polar orthorhombic HfO2 containing Zr on 50% of the cation sites in a planar arrangement, adjacent cation planes normal to the b axis being filled in turn, unclamped Hf16Zr16O64 supercell, homogeneous polarization inversion that interconverts the polar and nonpolar layers
functional: GGA-PBEsol
remark: the same calculation in r2SCAN+rVV10 missed its lab check; another path to the same state is lower; real films switch at far lower fields
intrinsic coercive field from the path's steepest slope (forward): 17.0 MV/cm
intrinsic coercive field from the path's steepest slope (backward): 16.9 MV/cm

polar orthorhombic ZrO2 with Ce substituting for 25% of the cations, stress-free, single Zr24Ce8O64 special quasirandom structure, collective polarization reversal through the nonpolar tetragonal intermediate
functional: r²SCAN
remark: the same calculation in r2SCAN+rVV10 missed its lab check; the polar phase is strongly distorted; real films switch at far lower fields
intrinsic coercive field from the path's steepest slope (forward): 3.1 MV/cm
intrinsic coercive field from the path's steepest slope (backward): 4.1 MV/cm

aluminum- and germanium-doped Pca2_1 Hf0.5Zr0.5O2 with the two dopants on 6.25% and 3.12% of the cation sites respectively and 1.56% of the O sites vacant for charge compensation, stress-free, single Zr15Hf14Al2GeO63 special quasirandom structure, collective polarization reversal through the nonpolar tetragonal intermediate
functional: r²SCAN
remark: the same calculation in r2SCAN+rVV10 missed its lab check; the tetragonal structure is distorted; real films switch at far lower fields
intrinsic coercive field from the path's steepest slope (forward): 12.8 MV/cm
intrinsic coercive field from the path's steepest slope (backward): 6.2 MV/cm

polar Pca2₁ orthorhombic ZrO2, (001) film, biaxial strain ε = -1%, uniform switching, spacer layer becoming polar and polar layer becoming spacer
functional: r²SCAN
remark: the same calculation in r2SCAN+rVV10 missed its lab check; real films switch at far lower fields
intrinsic coercive field from the path's steepest slope (forward): 10.7 MV/cm
intrinsic coercive field from the path's steepest slope (backward): 10.7 MV/cm

scandium-doped Hf0.5Zr0.5O2 in the polar Pca2_1 phase, Sc on 6.25% of cation sites with compensating V_O on 1.56% of O sites, ε = +2% (biaxial), (001) film, Hf15Zr15Sc2O63 SQS supercell, uniform P reversal, oxygen moving across the cation planes via a Pbcm structure
functional: GGA-PBEsol
remark: the same calculation in r2SCAN+rVV10 missed its lab check; real films switch at far lower fields
intrinsic coercive field from the path's steepest slope (forward): 16.4 MV/cm
intrinsic coercive field from the path's steepest slope (backward): 16.1 MV/cm

strontium-doped ZrO2 in the polar Pca2_1 phase, Sr on 3.12% of cation sites with compensating V_O on 1.56% of O sites, ε = 0% (biaxial), (111) film, Zr31SrO63 SQS supercell, uniform P reversal, oxygen moving across the cation planes via a Pbcm structure
functional: DFT-LDA
remark: the same calculation in r2SCAN+rVV10 missed its lab check; real films switch at far lower fields
intrinsic coercive field from the path's steepest slope (forward): 17.2 MV/cm
intrinsic coercive field from the path's steepest slope (backward): 15.4 MV/cm

lutetium-doped wurtzite AlN (16.7% of cation sites), film orientation (0001), biaxial strain +3%, one Al40Lu8N48 SQS, switching path: uniform, via layered hexagonal
functional: r²SCAN
remark: the same calculation in r2SCAN+rVV10 missed its lab check; real films switch at far lower fields
intrinsic coercive field from the path's steepest slope (forward): 21.4 MV/cm
intrinsic coercive field from the path's steepest slope (backward): 21.4 MV/cm

polar orthorhombic (Pca21) Hf0.5Zr0.5O2 with La on 3.12% of the cation sites, Ga on 3.12% of the cation sites and compensating vacancies on 1.56% of the O sites, stress-free, one quasi-random Hf15Zr15LaGaO63 cell, uniform polarization reversal with oxygen crossing the cation planes, through Pbcm
functional: r²SCAN
remark: the same calculation in r2SCAN+rVV10 missed its lab check; real films switch at far lower fields
intrinsic coercive field from the path's steepest slope (forward): 16.6 MV/cm
intrinsic coercive field from the path's steepest slope (backward): 16.0 MV/cm

gadolinium-doped ZrO2 in the polar Pca2_1 phase, Gd on 6.25% of cation sites with compensating V_O on 1.56% of O sites, Zr30Gd2O63 SQS (one configuration), (111) film strained biaxially by -1%, collective polarization reversal with role reversal of polar and spacer layers
functional: GGA-PBEsol
remark: the same calculation in r2SCAN+rVV10 missed its lab check; real films switch at far lower fields
intrinsic coercive field from the path's steepest slope (forward): 5.2 MV/cm
intrinsic coercive field from the path's steepest slope (backward): 4.2 MV/cm

polar orthorhombic (Pca21) HfO2 with Y on 6.25% of the cation sites and Nb on 6.25% of the cation sites, stress-free, one quasi-random Hf28Y2Nb2O64 cell, uniform polarization reversal through the tetragonal structure
functional: DFT-LDA
remark: the same calculation in r2SCAN+rVV10 missed its lab check; real films switch at far lower fields
intrinsic coercive field from the path's steepest slope (forward): 15.5 MV/cm
intrinsic coercive field from the path's steepest slope (backward): 16.4 MV/cm

polar orthorhombic (Pca21) Hf0.5Zr0.5O2 with N on 3.12% of the anion sites and compensating vacancies on 1.56% of the O sites, stress-free, one quasi-random Hf16Zr16O61N2 cell, uniform polarization reversal through the tetragonal structure
functional: r2SCAN+rVV10
remark: this method missed its lab check; real films switch at far lower fields
intrinsic coercive field from the path's steepest slope (forward): 12.9 MV/cm
intrinsic coercive field from the path's steepest slope (backward): 9.8 MV/cm

wurtzite GaN with Ca on 16.7% of the cation sites and Ti on 16.7% of the cation sites, stress-free, one quasi-random Ga32Ca8Ti8N48 cell, uniform polarization reversal through the layered hexagonal structure
functional: DFT-LDA
remark: the same calculation in r2SCAN+rVV10 missed its lab check; real films switch at far lower fields
intrinsic coercive field from the path's steepest slope (forward): 24.4 MV/cm
intrinsic coercive field from the path's steepest slope (backward): 24.4 MV/cm

polar Pca2₁ orthorhombic HfO2, (001)-oriented layer strained biaxially by -2%, whole-crystal polarization flip by way of the tetragonal polymorph
functional: GGA-PBEsol
remark: the same calculation in r2SCAN+rVV10 missed its lab check; real films switch at far lower fields
intrinsic coercive field from the path's steepest slope (forward): 19.3 MV/cm
intrinsic coercive field from the path's steepest slope (backward): 19.2 MV/cm

polar orthorhombic (Pca21) Hf0.5Zr0.5O2 with Ce on 12.5% of the cation sites, stress-free, one quasi-random Hf14Zr14Ce4O64 cell, uniform polarization reversal through the tetragonal structure
functional: r²SCAN
remark: the same calculation in r2SCAN+rVV10 missed its lab check; real films switch at far lower fields
intrinsic coercive field from the path's steepest slope (forward): 12.0 MV/cm
intrinsic coercive field from the path's steepest slope (backward): 11.6 MV/cm

polar orthorhombic (Pca21) ZrO2 with Ge on 6.25% of the cation sites, with the dopants filling adjacent cation planes in turn, normal to the polar phase's b axis, stress-free, Zr30Ge2O64 cell, uniform polarization reversal with oxygen crossing the cation planes, through Pbcm
functional: r²SCAN
remark: the same calculation in r2SCAN+rVV10 missed its lab check; real films switch at far lower fields
intrinsic coercive field from the path's steepest slope (forward): 17.7 MV/cm
intrinsic coercive field from the path's steepest slope (backward): 18.8 MV/cm

wurtzite GaN with Zn on 33.3% of the cation sites and Nb on 16.7% of the cation sites, stress-free, one quasi-random Ga24Zn16Nb8N48 cell, uniform polarization reversal through the layered hexagonal structure
functional: r²SCAN
remark: the same calculation in r2SCAN+rVV10 missed its lab check; real films switch at far lower fields
intrinsic coercive field from the path's steepest slope (forward): 18.9 MV/cm
intrinsic coercive field from the path's steepest slope (backward): 23.0 MV/cm

lanthanum-doped wurtzite Al0.67Sc0.33N (8.33% of cation sites), film orientation (0001), biaxial strain +1%, one Al28Sc16La4N48 SQS, switching path: uniform, via layered hexagonal
functional: r²SCAN
remark: the same calculation in r2SCAN+rVV10 missed its lab check; real films switch at far lower fields
intrinsic coercive field from the path's steepest slope (forward): 23.1 MV/cm
intrinsic coercive field from the path's steepest slope (backward): 23.7 MV/cm

yttrium-doped wurtzite Al0.75Sc0.25N (16.7% of cation sites), film orientation (0001), biaxial strain -1%, one Al28Sc12Y8N48 SQS, switching path: uniform, via layered hexagonal
functional: GGA-PBEsol
remark: the same calculation in r2SCAN+rVV10 missed its lab check; real films switch at far lower fields
intrinsic coercive field from the path's steepest slope (forward): 22.1 MV/cm
intrinsic coercive field from the path's steepest slope (backward): 22.6 MV/cm

yttrium-doped wurtzite Ga0.75Sc0.25N (4.17% of cation sites), zero stress, single Ga34Sc12Y2N48 SQS, homogeneous polarization switching via the nonpolar h-BN-like phase
functional: GGA-PBEsol
remark: the same calculation in r2SCAN+rVV10 missed its lab check; real films switch at far lower fields
intrinsic coercive field from the path's steepest slope (forward): 21.3 MV/cm
intrinsic coercive field from the path's steepest slope (backward): 21.3 MV/cm

polar orthorhombic (Pca21) ZrO2 with Lu on 6.25% of the cation sites and compensating vacancies on 1.56% of the O sites, stress-free, one quasi-random Zr30Lu2O63 cell, uniform polarization reversal with oxygen crossing the cation planes, through Pbcm
functional: GGA-PBEsol
remark: the same calculation in r2SCAN+rVV10 missed its lab check; real films switch at far lower fields
intrinsic coercive field from the path's steepest slope (forward): 16.0 MV/cm
intrinsic coercive field from the path's steepest slope (backward): 14.9 MV/cm

Al-doped ferroelectric orthorhombic HfO2 (Pca2_1, 12.5% of cation sites) with charge-compensating vacancies on 3.12% of the O sites and the dopants successively filling adjacent cation planes perpendicular to the a axis, Hf28Al4O62 cell at zero stress, coherent polarization reversal via the tetragonal structure
functional: DFT-LDA
remark: the same calculation in r2SCAN+rVV10 missed its lab check; the tetragonal structure is distorted; real films switch at far lower fields
intrinsic coercive field from the path's steepest slope (forward): 22.0 MV/cm
intrinsic coercive field from the path's steepest slope (backward): 27.5 MV/cm

polar orthorhombic (Pca21) ZrO2 with Sc on 6.25% of the cation sites and compensating vacancies on 1.56% of the O sites, (001) film at +3% biaxial strain, one quasi-random Zr30Sc2O63 cell, uniform polarization reversal with oxygen crossing the cation planes, through Pbcm
functional: GGA-PBEsol
remark: the same calculation in r2SCAN+rVV10 missed its lab check; real films switch at far lower fields
intrinsic coercive field from the path's steepest slope (forward): 14.5 MV/cm
intrinsic coercive field from the path's steepest slope (backward): 14.3 MV/cm

wurtzite AlN with Si on 12.5% of the cation sites and compensating vacancies on 4.17% of the cation sites, stress-free, one quasi-random Al40Si6N48 cell, uniform polarization reversal through the layered hexagonal structure
functional: DFT-LDA
remark: the same calculation in r2SCAN+rVV10 missed its lab check; real films switch at far lower fields
intrinsic coercive field from the path's steepest slope (forward): 27.1 MV/cm
intrinsic coercive field from the path's steepest slope (backward): 25.9 MV/cm

polar Pca2₁ ZrO2 with cation-site fractions of 12.5% La and 12.5% Ta, zero external stress, one special quasi-random Zr24La4Ta4O64 cell, domain-wall-free switching with interchange of the spacer and polar layers
functional: GGA-PBEsol
remark: the same calculation in r2SCAN+rVV10 missed its lab check; the polar phase is strongly distorted; real films switch at far lower fields
intrinsic coercive field from the path's steepest slope (forward): 3.7 MV/cm
intrinsic coercive field from the path's steepest slope (backward): 6.2 MV/cm